First-principles data

Calculations on the reaction Ta(N(CH3)2)3(NH3)* → Ta(N(CH3)2)3* + NH3* on N-terminated ε-TaN(10-11) with rev-vdW-DF2 yield a TS Ta···N distance (bond cleavage) of 3.56 angstrom, a ν_imag of the transition state (magnitude, slab frozen) of 88 1/cm, a Q_ads^TS (Bader, net) of 0.04 e and a zero-point vibrational energy correction to the forward reaction barrier of -0.05 eV.